Relaxed structures from a DFT study of a Ga vacancy near the interface of Al2SiO5 on GaN(0001)

They can include metastable forms and reference structures, such as a clean host or a free molecule. Learned potentials proposed many of the starting structures, and made any amorphous part.

A periodic cell (Al30Ga74H4N75O76Si15, charge +3), relaxed in HSE06:
274
Lattice="11.4785 0 0 -0.4415 11.47 0 0.5053 -0.5656 23.5528" pbc="T T T"
N 0.488 1.649 0.016
N 2.687 3.922 0.041
N 8.083 5.563 0.027
N 10.321 7.836 0.004
N 7.284 8.691 0.013
N 9.42 10.912 0.032
N 3.625 0.847 0.064
N 1.024 10.126 0.09
N 4.204 9.077 0.248
Ga 8.518 0.761 0.488
Ga 5.411 1.437 0.533
Ga 7.601 3.737 0.54
Ga 1.456 5.347 0.541
Ga 10.716 3.003 0.599
Ga 9.949 6.008 0.554
Ga 0.651 8.287 0.586
Ga 9.013 9.116 0.614
Ga 6.053 9.929 0.622
Ga 2.231 2.132 0.672
Ga 4.417 4.179 0.656
Ga 7.037 7.007 0.664
Ga 2.801 10.515 0.696
Ga -0.307 11.381 0.71
N 4.363 7.935 0.946
N 4.04 7.839 2.174
N 8.513 0.731 2.463
N 5.418 1.491 2.497
N 7.631 3.773 2.497
N 4.529 4.559 2.503
N 1.469 5.327 2.522
N 9.868 6.064 2.523
N 6.802 6.838 2.543
N 0.6 8.367 2.546
N 0.126 -0.062 2.624
N 2.316 2.239 2.593
N 10.725 2.999 2.553
N 8.991 9.141 2.574
N 5.919 9.979 2.552
N 2.764 10.69 2.611
Ga 5.048 6.314 3.114
Ga 6.778 0.276 3.207
Ga 3.659 1 3.233
Ga 0.55 1.727 3.25
Ga 8.955 2.499 3.168
Ga 5.888 3.262 3.177
Ga 2.749 4.032 3.205
Ga 11.152 4.768 3.186
Ga 8.114 5.534 3.183
Ga 10.27 7.854 3.2
Ga 7.221 8.66 3.208
Ga 4.153 9.552 3.23
Ga 9.383 10.928 3.217
Ga 1.642 7.019 3.3
Ga 1.01 10.149 3.259
N 4.959 6.344 5.045
N 6.744 0.229 5.143
N 8.948 2.5 5.114
N 5.851 3.277 5.109
N 2.766 4.026 5.136
N 11.172 4.794 5.128
N 8.072 5.559 5.12
N 10.295 7.859 5.145
N 7.185 8.63 5.138
N 4.1 9.389 5.135
N 3.653 0.971 5.169
N 0.562 1.73 5.184
N 1.897 7.097 5.157
N 1.008 10.15 5.187
N 9.385 10.922 5.156
Ga 11.59 -0.053 5.837
Ga 8.512 0.727 5.805
Ga 5.413 1.496 5.801
Ga 2.326 2.241 5.827
Ga 10.708 3.009 5.789
Ga 7.625 3.77 5.77
Ga 4.53 4.555 5.763
Ga 1.449 5.285 5.813
Ga 9.844 6.071 5.775
Ga 6.735 6.838 5.755
Ga 3.674 7.608 5.793
Ga 0.559 8.389 5.849
Ga 8.955 9.132 5.799
Ga 5.87 9.908 5.808
Ga 2.767 10.659 5.842
N 8.507 0.717 7.74
N 5.396 1.49 7.733
N 10.708 3.005 7.728
N 7.612 3.76 7.708
N 4.514 4.549 7.702
N 1.447 5.307 7.737
N 9.842 6.067 7.708
N 6.71 6.825 7.694
N 3.654 7.594 7.723
N 8.945 9.119 7.738
N 5.841 9.894 7.744
N 11.585 -0.069 7.786
N 2.317 2.235 7.778
N 0.575 8.382 7.78
N 2.761 10.64 7.788
Ga 8.059 5.56 8.304
Ga 6.731 0.222 8.365
Ga 3.651 0.951 8.421
Ga 0.533 1.723 8.399
Ga 8.947 2.5 8.379
Ga 5.832 3.28 8.361
Ga 2.765 4.033 8.395
Ga 11.159 4.786 8.361
Ga 4.954 6.312 8.403
Ga 1.898 7.09 8.402
Ga 10.279 7.849 8.38
Ga 7.172 8.604 8.369
Ga 4.085 9.356 8.442
Ga 9.364 10.898 8.417
Ga 1 10.163 8.489
N 8.071 5.561 10.226
N 6.715 0.237 10.29
N 8.95 2.508 10.334
N 5.812 3.286 10.3
N 11.169 4.775 10.301
N 1.89 7.087 10.329
N 10.299 7.833 10.315
N 7.159 8.583 10.304
N 3.64 0.936 10.381
N 0.507 1.709 10.355
N 2.74 4.026 10.352
N 4.937 6.283 10.354
N 4.079 9.322 10.392
N 9.319 10.891 10.372
N 0.982 10.185 10.496
Ga 7.596 3.806 10.85
Ga 5.404 1.489 10.933
Ga 2.286 2.225 10.891
Ga 9.827 6.053 10.85
Ga 6.721 6.794 10.89
Ga 5.857 9.893 10.923
Ga 11.485 -0.048 11.048
Ga 8.454 0.727 10.963
Ga 10.704 3.022 10.97
Ga 4.498 4.526 11.038
Ga 1.434 5.324 10.954
Ga 0.57 8.344 10.978
Ga 8.919 9.063 11.006
Ga 3.636 7.544 11.119
Ga 2.817 10.615 11.127
H 9.092 8.91 12.523
O 7.562 3.804 12.697
O 9.78 5.663 12.688
O 6.835 6.399 12.673
O 6.092 10.241 12.652
O 8.347 1.028 12.845
O 5.451 1.806 12.8
O 2.225 2.066 12.751
O 1.173 5.478 12.845
O 0.855 8.195 12.809
O 11.066 0.354 12.907
O 11.11 3.156 12.872
O 4.14 4.156 12.892
O 3.524 7.107 12.892
O 3.279 10.481 12.908
Al 7.117 2.23 13.403
Al 0.597 1.762 13.51
Al 11.141 4.833 13.46
Al 8.18 5.413 13.485
Al 3.856 2.221 13.594
Al 2.121 6.675 13.796
Al 9.491 0.124 13.91
Si 6.427 10.014 14.172
O 8.117 10.041 14.241
Al 6.339 7.011 14.287
Si 0.5 8.825 14.254
Si 4.245 4.753 14.42
Si 2.827 10.811 14.402
O 1.287 10.222 14.468
O 8.114 6.995 14.622
O 3.435 0.911 14.693
O 5.911 8.594 14.708
O 10.464 8.867 14.676
O 8.744 4.449 14.85
O 5.527 5.576 14.829
Al 8.801 8.562 15.017
O 7.164 2.295 15.086
O 4.07 3.244 15.113
O 2.913 5.495 15.074
O 1.145 7.546 15.13
O 6.396 -0.334 15.199
O 0.734 1.681 15.189
O 11.204 5.229 15.245
O 9.729 0.678 15.502
O 3.483 10.269 15.869
Si 9.774 4.75 15.968
Al 0.96 0.72 16.541
Si 6.635 2.363 16.548
Al 0.1 6.749 16.475
Al 5.507 -0.396 16.661
Al 3.517 2.353 16.673
O 8.559 8.797 16.724
O 5.256 1.489 16.847
O 10.085 3.349 16.797
Al 9.464 1.553 16.901
O 1.743 3.477 16.898
Al 2.733 5.017 16.906
O 9.709 6.086 16.916
O 0.695 10.489 16.924
O 6.572 3.831 17.156
O 2.586 0.935 17.287
Al 2.575 10.607 17.413
O 7.761 1.594 17.546
O 1.451 6.142 17.473
O 6.716 6.82 17.538
O 3.863 6.616 17.581
O 11.132 8.064 17.564
Al 11.704 3.192 17.654
O 3.939 3.848 17.708
O 11.206 1.351 17.847
O 6.47 10.104 17.828
Si 8.043 9.637 17.97
Al 8.42 6.754 18.068
Si 0.363 9.37 18.069
O 4.13 10.785 18.242
Si 5.315 6.947 18.286
O 1.997 9.014 18.269
O 8.84 11.021 18.366
Al 5.499 4.034 18.473
Al 2.423 7.279 18.491
O 11.275 4.08 19.078
O 8.21 8.37 19.091
Al 10.683 0.12 19.236
O 8.784 5.341 19.229
O 4.983 8.255 19.18
Al 5.334 10.023 19.246
O 5.438 5.607 19.321
O 11.23 10.196 19.279
Al 7.486 1.78 19.396
O 9.121 2.564 19.446
Si 9.743 4.119 19.624
O 6.199 2.967 19.695
O 6.904 0.174 20.04
O 2.329 6.959 20.151
O 10.695 0.902 20.881
Al 8.064 8.284 20.939
Al 5.784 5.942 21.005
O 5.431 9.88 21.14
O 10.114 3.819 21.248
O 9.492 7.432 21.244
O 1.855 -0.415 21.334
O 1.426 2.542 21.26
O 2.405 4.692 21.279
O 11.641 5.943 21.28
O 6.507 7.49 21.271
O 8.101 10.01 21.259
O 7.642 2.083 21.36
O 4.598 2.416 21.441
O 0.422 8.577 21.437
Al 9.445 2.16 21.485
Si 6.166 2.928 21.532
Al 0.478 4.233 21.517
Si 6.745 10.824 21.469
Si 2.626 6.298 21.581
O 3.117 9.012 21.632
Al 0.866 0.944 21.696
Al 3.06 3.138 21.729
O 4.284 6.551 21.679
Al 4.747 8.311 21.727
O 6.312 4.539 21.788
Si 10.966 7.287 21.787
Si 1.64 9.557 21.873
H 4.076 0.282 22.598
H 8.588 5.041 22.562
H 9.919 10.293 22.566
N 7.197 -0.346 23.255
N 2.224 6.473 23.259
N 9.476 1.954 23.399
N 6.328 2.65 23.451
N 11.721 4.151 23.469

A periodic cell (Al30Ga74H4N75O76Si15, charge +2, net moment 1 μB), relaxed in HSE06:
274
Lattice="11.4785 0 0 -0.4415 11.47 0 0.5053 -0.5656 23.5528" pbc="T T T"
N 0.479 1.645 0.025
N 2.681 3.916 0.044
N 8.041 5.569 0.045
N 10.291 7.831 -0.001
N 7.254 8.684 0.022
N 9.404 10.902 0.042
N 3.614 0.824 0.077
N 1.007 10.125 0.085
N 4.174 9.06 0.304
Ga 8.495 0.742 0.5
Ga 5.4 1.425 0.539
Ga 1.443 5.342 0.55
Ga 10.707 3 0.614
Ga 7.586 3.735 0.551
Ga 9.918 6.008 0.561
Ga 0.621 8.289 0.587
Ga 8.981 9.105 0.628
Ga 5.975 9.878 0.648
Ga 2.23 2.121 0.679
Ga 4.409 4.19 0.67
Ga 6.966 7.011 0.693
Ga 2.794 10.476 0.714
Ga -0.321 11.374 0.716
N 4.279 7.83 1
N 3.835 7.756 2.346
N 8.516 0.73 2.475
N 5.424 1.487 2.503
N 7.633 3.772 2.506
N 4.541 4.565 2.515
N 1.488 5.348 2.515
N 9.865 6.064 2.525
N 0.61 8.364 2.537
N 0.13 -0.059 2.629
N 2.325 2.234 2.598
N 10.735 3.014 2.564
N 6.791 6.842 2.575
N 9.003 9.131 2.585
N 5.923 9.963 2.584
N 2.784 10.668 2.628
Ga 5.023 6.349 3.146
Ga 1.931 7.118 3.125
Ga 6.778 0.262 3.213
Ga 3.666 0.983 3.232
Ga 0.556 1.731 3.249
Ga 8.965 2.504 3.17
Ga 5.888 3.265 3.181
Ga 2.752 4.041 3.194
Ga 11.192 4.807 3.178
Ga 8.113 5.539 3.188
Ga 10.318 7.845 3.195
Ga 7.232 8.657 3.223
Ga 4.166 9.488 3.248
Ga 1.018 10.139 3.248
Ga 9.389 10.92 3.217
N 8.962 2.503 5.12
N 5.863 3.275 5.117
N 2.78 4.029 5.131
N 11.189 4.802 5.125
N 8.085 5.559 5.129
N 4.98 6.339 5.083
N 1.945 7.113 5.084
N 10.313 7.859 5.145
N 6.758 0.232 5.155
N 3.663 0.974 5.173
N 0.572 1.731 5.186
N 7.202 8.63 5.158
N 4.119 9.398 5.167
N 1.021 10.153 5.184
N 9.397 10.923 5.161
Ga 0.127 -0.056 5.829
Ga 8.526 0.73 5.803
Ga 5.423 1.496 5.8
Ga 2.337 2.25 5.818
Ga 10.726 3.02 5.779
Ga 7.636 3.771 5.769
Ga 4.541 4.556 5.764
Ga 1.474 5.327 5.763
Ga 9.861 6.073 5.766
Ga 6.749 6.838 5.764
Ga 3.684 7.611 5.798
Ga 0.6 8.368 5.802
Ga 8.976 9.129 5.796
Ga 5.884 9.91 5.816
Ga 2.78 10.66 5.838
N 8.52 0.721 7.743
N 5.408 1.492 7.738
N 10.722 3.01 7.725
N 7.624 3.763 7.713
N 4.527 4.55 7.708
N 1.463 5.319 7.71
N 9.855 6.069 7.705
N 6.726 6.829 7.708
N 3.669 7.598 7.735
N 8.961 9.121 7.742
N 11.598 -0.066 7.785
N 2.328 2.24 7.776
N 0.594 8.381 7.756
N 5.858 9.899 7.758
N 2.773 10.645 7.792
Ga 11.18 4.793 8.342
Ga 8.075 5.563 8.302
Ga 6.744 0.226 8.365
Ga 3.66 0.955 8.415
Ga 0.545 1.726 8.389
Ga 8.962 2.505 8.373
Ga 5.843 3.282 8.359
Ga 2.772 4.042 8.38
Ga 4.967 6.315 8.401
Ga 1.91 7.094 8.392
Ga 10.301 7.852 8.363
Ga 7.188 8.608 8.372
Ga 4.097 9.362 8.441
Ga 9.377 10.901 8.412
Ga 1.012 10.16 8.473
N 8.083 5.564 10.227
N 6.727 0.243 10.293
N 8.963 2.513 10.333
N 5.823 3.289 10.302
N 2.747 4.031 10.346
N 11.183 4.779 10.292
N 1.9 7.09 10.326
N 10.314 7.835 10.305
N 7.171 8.588 10.313
N 3.65 0.942 10.381
N 0.518 1.712 10.353
N 4.948 6.287 10.357
N 4.089 9.328 10.397
N 9.329 10.895 10.371
N 0.992 10.187 10.491
Ga 7.607 3.809 10.845
Ga 9.841 6.056 10.84
Ga 5.414 1.493 10.931
Ga 2.296 2.23 10.885
Ga 1.444 5.329 10.947
Ga 6.732 6.797 10.887
Ga 5.868 9.9 10.925
Ga 11.495 -0.045 11.041
Ga 8.466 0.734 10.961
Ga 10.717 3.028 10.961
Ga 4.506 4.529 11.031
Ga 0.582 8.348 10.971
Ga 8.936 9.065 11.001
Ga 3.645 7.548 11.115
Ga 2.826 10.621 11.123
H 9.116 8.903 12.516
O 2.231 2.069 12.749
O 7.569 3.809 12.694
O 9.787 5.665 12.684
O 6.842 6.403 12.673
O 6.067 10.262 12.659
O 8.353 1.039 12.845
O 5.456 1.811 12.802
O 1.175 5.482 12.842
O 0.865 8.2 12.806
O 11.069 0.358 12.904
O 11.117 3.161 12.871
O 4.144 4.161 12.888
O 3.526 7.113 12.891
O 3.275 10.509 12.912
Al 7.121 2.238 13.404
Al 0.602 1.764 13.504
Al 11.145 4.837 13.459
Al 8.187 5.42 13.478
Al 3.861 2.226 13.591
Al 2.122 6.681 13.791
Al 9.494 0.132 13.911
Si 6.425 10.022 14.171
O 8.115 10.049 14.214
Al 6.349 7.014 14.287
Si 0.503 8.83 14.251
Si 4.245 4.759 14.416
Si 2.828 10.822 14.409
O 1.292 10.224 14.47
O 8.124 7.008 14.619
O 3.434 0.925 14.707
O 5.914 8.596 14.7
O 10.465 8.884 14.662
O 5.525 5.585 14.827
O 8.727 4.457 14.851
Al 8.802 8.581 15.011
O 7.156 2.292 15.088
O 4.075 3.25 15.109
O 2.909 5.494 15.066
O 1.138 7.545 15.125
O 6.402 -0.343 15.219
O 0.729 1.666 15.183
O 11.186 5.233 15.246
O 9.72 0.672 15.51
O 3.482 10.273 15.873
Si 9.756 4.745 15.972
Al 0.946 0.711 16.542
Al 0.096 6.74 16.473
Si 6.624 2.352 16.55
Al 3.514 2.332 16.655
O 8.548 8.864 16.7
Al 5.073 11.06 16.686
O 5.245 1.476 16.845
O 10.07 3.334 16.783
Al 9.448 1.533 16.921
O 1.724 3.475 16.88
Al 2.726 5.004 16.903
O 9.69 6.071 16.933
O 0.689 10.48 16.919
O 6.552 3.82 17.157
O 2.573 0.928 17.287
Al 2.567 10.601 17.416
O 7.739 1.577 17.549
O 1.446 6.137 17.466
O 6.718 6.791 17.53
O 11.117 8.059 17.545
Al 11.69 3.183 17.641
O 3.855 6.581 17.562
O 3.922 3.823 17.706
O 11.198 1.341 17.847
O 6.453 10.108 17.849
Si 8.028 9.638 17.977
Al 8.404 6.706 18.105
Si 0.352 9.358 18.061
Si 5.309 6.923 18.267
O 1.985 9 18.258
O 4.115 10.778 18.256
O 9.26 -0.442 18.388
Al 5.479 4.011 18.479
Al 2.429 7.268 18.485
O 11.254 4.069 19.058
O 4.964 8.241 19.122
O 8.198 8.352 19.079
O 8.761 5.303 19.245
Al 10.672 0.113 19.25
O 5.422 5.592 19.314
Al 5.308 9.997 19.268
O 11.213 10.184 19.266
Al 7.471 1.756 19.413
O 9.113 2.533 19.428
Si 9.732 4.084 19.627
O 6.183 2.945 19.693
O 6.869 0.159 20.07
O 2.309 6.935 20.138
O 10.683 0.888 20.893
Al 5.751 5.94 21.003
Al 8.039 8.269 20.951
O 10.109 3.788 21.245
O 9.473 7.42 21.227
O 5.41 9.84 21.161
O 1.829 -0.425 21.326
O 1.413 2.534 21.267
O 2.386 4.682 21.28
O 11.607 5.928 21.27
O 6.484 7.476 21.271
O 8.079 9.994 21.252
O 7.636 2.089 21.357
O 4.582 2.405 21.438
O 0.398 8.567 21.433
Al 9.434 2.14 21.513
Si 6.149 2.92 21.542
Al 0.465 4.227 21.54
Si 6.718 10.796 21.493
Si 2.599 6.291 21.579
O 3.086 8.996 21.611
Al 0.855 0.938 21.711
Al 3.048 3.131 21.738
O 4.256 6.544 21.686
O 6.284 4.532 21.777
Si 10.942 7.275 21.786
Al 4.704 8.301 21.841
Si 1.616 9.549 21.875
H 4.065 0.257 22.611
H 8.534 5.055 22.581
H 9.904 10.281 22.576
N 2.173 6.466 23.243
N 7.182 -0.362 23.266
N 9.461 1.943 23.417
N 6.311 2.645 23.453
N 11.699 4.148 23.476

A periodic cell (Al30Ga74H4N75O76Si15, charge +1), relaxed in HSE06:
274
Lattice="11.4785 0 0 -0.4415 11.47 0 0.5053 -0.5656 23.5528" pbc="T T T"
N 9.429 10.886 0.035
N 3.626 0.952 0.06
N 0.496 1.65 0.058
N 2.713 3.957 0.089
N 8.112 5.579 0.079
N 10.325 7.865 0.064
N 7.095 8.695 0.058
N 1.148 10.144 0.088
N 4.74 6.378 0.361
Ga 8.486 0.717 0.479
Ga 5.432 1.476 0.49
N 4.123 7.297 0.478
Ga 7.616 3.754 0.592
Ga 1.466 5.357 0.613
Ga 9.962 6.028 0.614
Ga 0.697 8.325 0.64
Ga 8.889 9.112 0.618
Ga 5.632 9.842 0.591
Ga 2.248 2.16 0.714
Ga 10.728 3.002 0.656
Ga 4.451 4.248 0.743
Ga 7.024 6.993 0.744
Ga 3.049 10.522 0.661
Ga -0.263 11.346 0.719
N 8.493 0.687 2.462
N 5.431 1.459 2.476
N 7.629 3.745 2.538
N 2.32 2.201 2.631
N 10.723 2.981 2.595
N 4.538 4.491 2.614
N 1.46 5.307 2.57
N 9.856 6.037 2.566
N 6.761 6.794 2.613
N 0.602 8.326 2.579
N 8.96 9.096 2.582
N 5.855 9.89 2.583
N 2.796 10.627 2.616
N -0.317 11.371 2.632
N 3.674 7.575 2.774
Ga 6.741 0.183 3.18
Ga 3.675 0.928 3.22
Ga 8.947 2.456 3.177
Ga 5.88 3.214 3.214
Ga 2.743 4.007 3.24
Ga 11.181 4.774 3.217
Ga 8.095 5.517 3.223
Ga 10.304 7.835 3.2
Ga 7.179 8.627 3.217
Ga 1.041 10.104 3.238
Ga 9.373 10.882 3.202
Ga 0.552 1.69 3.258
Ga 4.965 6.314 3.254
Ga 1.938 7.077 3.251
Ga 4.104 9.335 3.261
N 6.746 0.186 5.145
N 8.948 2.459 5.133
N 3.655 0.939 5.179
N 0.558 1.692 5.2
N 5.861 3.221 5.155
N 2.761 3.991 5.183
N 11.166 4.755 5.165
N 8.078 5.52 5.166
N 4.993 6.266 5.2
N 1.869 7.053 5.219
N 10.284 7.831 5.162
N 7.18 8.59 5.171
N 4.099 9.371 5.229
N 1.007 10.117 5.194
N 9.382 10.886 5.158
Ga 11.59 -0.097 5.821
Ga 8.505 0.685 5.795
Ga 5.418 1.442 5.801
Ga 2.328 2.205 5.822
Ga 10.709 2.975 5.791
Ga 7.629 3.731 5.783
Ga 4.533 4.498 5.805
Ga 1.446 5.275 5.819
Ga 9.85 6.044 5.781
Ga 6.743 6.801 5.799
Ga 3.658 7.564 5.79
Ga 0.567 8.337 5.832
Ga 8.947 9.095 5.795
Ga 5.859 9.87 5.813
Ga 2.769 10.622 5.841
N 8.507 0.684 7.748
N 10.71 2.97 7.748
N 7.619 3.727 7.736
N 9.846 6.038 7.73
N 6.724 6.796 7.748
N 11.577 -0.097 7.791
N 5.402 1.448 7.75
N 2.315 2.195 7.792
N 4.513 4.496 7.754
N 1.446 5.266 7.768
N 3.655 7.554 7.753
N 0.568 8.35 7.794
N 8.944 9.089 7.755
N 5.853 9.864 7.77
N 2.753 10.61 7.81
Ga 8.068 5.529 8.316
Ga 6.736 0.183 8.368
Ga 3.652 0.916 8.409
Ga 0.536 1.687 8.396
Ga 8.951 2.463 8.378
Ga 5.839 3.238 8.365
Ga 2.758 3.991 8.401
Ga 11.16 4.754 8.361
Ga 4.954 6.277 8.4
Ga 1.899 7.058 8.389
Ga 10.279 7.822 8.379
Ga 7.173 8.578 8.383
Ga 4.089 9.318 8.418
Ga 9.361 10.866 8.413
Ga 0.988 10.128 8.463
N 8.077 5.537 10.246
N 6.725 0.207 10.305
N 8.957 2.479 10.348
N 5.824 3.254 10.312
N 11.167 4.748 10.316
N 1.893 7.054 10.333
N 10.295 7.809 10.331
N 7.153 8.56 10.331
N 3.65 0.903 10.383
N 0.516 1.678 10.376
N 2.735 3.98 10.375
N 4.939 6.249 10.366
N 4.085 9.288 10.377
N 9.316 10.863 10.385
N 0.962 10.154 10.483
Ga 7.606 3.784 10.846
Ga 5.414 1.458 10.922
Ga 2.3 2.178 10.902
Ga 1.436 5.293 10.944
Ga 9.83 6.029 10.856
Ga 6.719 6.766 10.89
Ga 5.85 9.869 10.933
Ga 11.478 -0.077 11.045
Ga 8.459 0.704 10.97
Ga 10.71 2.996 10.966
Ga 4.5 4.492 11.018
Ga 0.575 8.312 10.95
Ga 8.913 9.036 11.013
Ga 2.801 10.572 11.043
Ga 3.642 7.517 11.104
H 9.037 8.88 12.534
O 7.583 3.81 12.698
O 9.788 5.666 12.709
O 6.827 6.385 12.684
O 5.986 10.248 12.678
O 5.469 1.809 12.79
O 2.268 1.949 12.783
O 1.173 5.473 12.841
O 0.892 8.166 12.802
O 3.152 10.348 12.836
O 11.042 0.353 12.918
O 8.343 1.031 12.862
O 11.138 3.145 12.881
O 4.128 4.13 12.878
O 3.533 7.091 12.892
Al 7.125 2.245 13.387
Al 0.6 1.737 13.497
Al 11.149 4.825 13.462
Al 8.184 5.418 13.496
Al 3.888 2.194 13.595
Al 2.079 6.731 13.748
Al 9.48 0.142 13.943
Si 0.437 8.829 14.207
Si 6.373 10.028 14.188
O 8.061 10.081 14.239
Al 6.301 6.996 14.28
Si 2.716 10.714 14.301
Si 4.174 4.764 14.386
O 1.133 10.29 14.388
O 10.393 8.849 14.547
O 8.073 6.991 14.646
O 3.74 0.74 14.665
O 5.907 8.587 14.716
O 5.467 5.564 14.826
O 8.75 4.457 14.864
Al 8.747 8.578 14.979
O 7.104 2.334 15.066
O 3.92 3.252 15.086
O 2.87 5.544 15.052
O 1.101 7.592 15.122
O 6.339 -0.319 15.214
O 0.863 1.674 15.161
O 11.22 5.221 15.248
O 9.784 0.704 15.532
O 3.289 10.134 15.761
Si 9.795 4.719 15.98
Al 4.986 0.042 16.162
Al 0.969 0.725 16.532
Si 6.645 2.476 16.543
Al 0.085 6.76 16.469
O 8.709 8.92 16.661
O 5.171 1.741 16.788
Al 3.422 2.534 16.75
O 10.116 3.32 16.783
O 1.779 3.521 16.927
Al 2.752 5.125 16.877
O 9.736 6.079 16.917
O 0.692 10.499 16.939
Al 9.437 1.379 17.045
O 6.621 3.951 17.139
O 2.648 0.939 17.179
Al 2.563 10.553 17.381
O 7.698 1.634 17.53
O 1.466 6.198 17.452
O 3.882 6.718 17.522
Al 11.711 3.207 17.64
O 6.773 6.96 17.621
O 11.162 8.076 17.568
O 3.957 4.004 17.696
O 11.327 1.378 17.877
Si 8.242 9.643 17.983
O 6.704 9.949 18.033
O 4.209 10.894 17.952
Al 8.493 6.73 18.122
Si 0.353 9.387 18.095
O 9.414 -0.303 18.25
Si 5.319 7.047 18.271
O 2 9.059 18.304
Al 5.532 4.134 18.455
Al 2.434 7.323 18.478
O 11.314 4.132 19.037
O 8.561 8.357 19.048
O 4.818 8.364 19.145
Al 5.432 10.335 19.08
O 8.82 5.327 19.247
Al 10.763 0.198 19.28
O 9.191 2.565 19.311
O 5.423 5.701 19.285
O 11.206 10.202 19.298
Al 7.512 1.907 19.391
Si 9.797 4.101 19.607
O 6.213 3.061 19.653
O 6.918 0.321 19.996
O 2.287 6.962 20.118
Al 8.13 8.345 20.848
O 10.728 0.945 20.916
O 5.405 10.017 20.948
Al 5.85 6.015 20.968
O 6.534 7.598 20.977
Al 4.671 8.396 20.989
O 8.085 10.069 21.12
O 10.166 3.785 21.22
O 1.84 -0.396 21.328
O 7.71 2.23 21.31
O 1.468 2.574 21.307
O 2.44 4.731 21.284
O 11.616 5.957 21.312
O 4.647 2.543 21.424
O 9.479 7.472 21.361
Si 6.737 10.887 21.419
O 4.305 6.68 21.51
O 0.43 8.592 21.475
O 3.114 9.042 21.489
Al 9.481 2.17 21.59
Si 6.218 3.028 21.566
Al 0.505 4.263 21.59
Si 2.645 6.34 21.564
O 6.444 4.634 21.708
Al 0.902 0.979 21.759
Al 3.097 3.192 21.792
Si 10.971 7.307 21.862
Si 1.664 9.579 21.887
H 4.062 0.359 22.596
H 8.586 5.07 22.616
H 9.948 10.264 22.57
N 7.217 -0.266 23.157
N 2.235 6.485 23.242
N 6.349 2.732 23.444
N 9.487 1.954 23.454
N 11.731 4.161 23.508
